- BaSr₂Lu₂O₅Te (space group I4mm): r2SCAN meta-GGA harmonic average of the effective mass of holes over crystal directions 0.808 m_e, mixing energy relative to Sr₃Lu₂O₅Te and Ba₃Lu₂O₅Te in the P4/mmm structure -7.658 meV per atom
- (101̄0) Co₃AuSn₂ surface (space group P3̄m1), 7.5 Å slab: PBEsol+SOC net magnetic moment μ 0.78 μ_B/atom
- La₂Cu₆P₃ (space group P6̄2m): GGA-PBEsol (remark: without LO-TO splitting) top zone-centre optical mode 326 cm-1
- (010) ordered In₀.₂Al₀.₈P₀.₄As₀.₆ surface (space group Cm), 8.0 Å slab: r2SCAN meta-GGA ionization potential (IP) 5.73 eV
- Y₃PdAg₂ (space group P4/mmm), Au_Pd, substituted fraction x = 1/4: r2SCAN+rVV10 energy of substitution -0.11 eV
- CuAgHgSiS₄ (space group Pc): PET-OMat-S (machine-learned potential) heat of formation -0.36 eV atom⁻¹
- (010) FeGaGe surface (space group Fddd), 6.4 Å slab: GGA-PBEsol net magnetic moment μ 0.52 μ_B/atom
- AgIn5S4Se4 (space group P-42m): GW (G0W0@r2SCAN) calculated widest gap in the density of states around E_F 1.078 eV, calculated HOMO-LUMO gap 1.078 eV
- Mo2Ir5Pt (space group Amm2), Ti substituting for Mo (site 2 of 2), 1 in 8: r2SCAN meta-GGA lattice parameter a 4.408 Å, cell parameter along the b axis 5.523 Å, c-axis length 9.528 Å, average distance from the impurity site to the 12 nearest atoms 2.744 Å, lattice volume change on a per-atom basis -0.107 %
- Mn2ZnC (space group P63/mmc), neutral Mn-on-Zn antisite, 32-atom cell: HSE06 hybrid DFT electronic density of states near the Fermi level (within about 0.4 eV) 0.288 states/eV per atom, spin polarization P close to the Fermi level -11.55 %, net spin magnetisation per cell 48.19 Bohr magnetons
- Y8Ru (space group P-62m), neutral Ru interstitial, 27-atom cell: r2SCAN+SOC electronic density of states near the Fermi level (within about 0.4 eV) 1.129 states/eV per atom
- (100) Nb₂Co₂In surface (space group P4/mbm), 7.0 Å slab: vdW-DF electronic density of states near the Fermi level (within about 0.2 eV) 0.984 states/eV per atom